First-principles data

We ran PBEsol on HSE06 geometries on Ir on Zn's site in wurtzite ZnO [P63mc] (charge 0, spin 3/2, about C3v symmetry) and found that its total spin population on the Ir atoms is 2.06 electrons, its total spin population on the O atoms is 0.78 electrons and its total spin population on the Zn atoms is 0.16 electrons.